Computed values

compound, space group, theory, formation energy per atom [eV per atom]
CsCl-type GdAl, -, r2SCAN, -0.4
LiFeRh4Al6, "P-3m1, #164", r2SCAN, -0.9